According to r2SCAN shifted to the HSE06 gap, KEuFeH6 (F-43m) has a 589 nm absorption coefficient due to k-conserving transitions of 0.00 per μm and an ideal solar cell efficiency η (thickness L = 0.5 μm, direct absorption) of 11.2 %. According to r2SCAN+rVV10 shifted to the HSE06 gap, Cs2NbCl6 (#225) has a 589 nm absorption coefficient due to k-conserving transitions of 0.00 per μm and an ideal solar cell efficiency η (thickness L = 0.5 μm, direct absorption) of 7.8 %.